Q: What does rev-vdW-DF2 give for a 5-layer stack of WS2 in AbA BcB AbA BcB CaC stacking (site order: bottom to top, uppercase = anion) (remark: not checked against measurements)?
A: The valence-band maximum (VBM) vs. vacuum above the slab is -5.436 eV and the CBM energy referenced to the top-surface vacuum level is -4.355 eV.

Q: What does LDA give for a 5-layer stack of BN in Ab Ca Ab Ba Ac stacking (site order: bottom to top, uppercase = anion) (remark: not checked against measurements)?
A: The valence-band maximum (VBM) vs. vacuum above the slab is -5.883 eV and the CBM energy referenced to the top-surface vacuum level is -1.848 eV.

Q: What does LDA give for a bilayer of α-In2Se3-type Ga2Se3 (fourfold side down) in AbBcA CaAbC stacking (sites lettered from the bottom, anions in capitals) (remark: not checked against measurements; rough, as the gap is nearly or fully closed)?
A: The valence-band maximum (VBM) vs. vacuum above the slab is -6.172 eV and the CBM energy referenced to the top-surface vacuum level is -6.104 eV.

Task: estimate the LDA result for a parallel bilayer of ZrS2 on GaSe in AbbA BcA stacking (sites lettered from the bottom, anions in capitals, strained to a common lattice) (remark: not checked against measurements).
Answer: valence-band maximum (VBM) vs. vacuum above the slab -6.026 eV and CBM energy referenced to the top-surface vacuum level -5.510 eV

Q: What does rev-vdW-DF2 give for AbA-BcB-CaC-AbA stacked 4-layer MoSe$_2$ (site order: bottom to top, uppercase = anion) (remark: not checked against measurements)?
A: The valence-band maximum (VBM) vs. vacuum above the slab is -5.304 eV and the CBM energy referenced to the top-surface vacuum level is -4.381 eV.

Q: What does rev-vdW-DF2 with spin-orbit coupling give for a 4-layer stack of H-MoTe2 in AbA BcB CaC AcA stacking (sites lettered from the bottom, anions in capitals) (remark: not checked against measurements)?
A: The valence band maximum at the K point with respect to the top-surface vacuum level is -4.960 eV, the proportion of the valence-band-edge state localised in layer 1 from the bottom is 0.00 %, the proportion of the valence-band-edge state localised in layer 2 from the bottom is 0.00 %, the proportion of the valence-band-edge state localised in layer 3 from the bottom is 8 %, the proportion of the valence-band-edge state localised in layer 4 from the bottom is 92 % and the conduction band minimum at 0.60 of the way along Γ–K relative to the top vacuum level is -4.179 eV.

Task: estimate the HSE06 on r2SCAN+rVV10 geometries result for a 5-layer stack of WSe2 in AbA BcB CbC BcB CbC stacking (sites lettered from the bottom, anions in capitals) (remark: not checked against measurements).
Answer: valence band maximum at the Γ point with respect to the top-surface vacuum level -5.247 eV, proportion of the valence-band-edge state localised in layer 1 from the bottom 4 %, proportion of the valence-band-edge state localised in layer 2 from the bottom 24 %, proportion of the valence-band-edge state localised in layer 3 from the bottom 38 %, proportion of the valence-band-edge state localised in layer 4 from the bottom 27 % and proportion of the valence-band-edge state localised in layer 5 from the bottom 6 %

Task: estimate the HSE06 on r2SCAN+rVV10 geometries result for an antiparallel-stacked PtSe$_2$ bilayer in the AbC AcB configuration (under -2% biaxial strain, stacking listed bottom to top, anions in uppercase) (remark: not checked against measurements).
Answer: E$_{VBM}$ relative to the top-surface vacuum level, at k = Γ + 0.24(K − Γ) -5.643 eV, proportion of the valence-band-edge state localised in layer 1 from the bottom 53 %, proportion of the valence-band-edge state localised in layer 2 from the bottom 47 %, conduction band minimum at 0.72 of the way along Γ–K relative to the top vacuum level -4.262 eV, contribution of layer 1 from the bottom to the conduction band minimum 35 % and contribution of layer 2 from the bottom to the conduction band minimum 65 %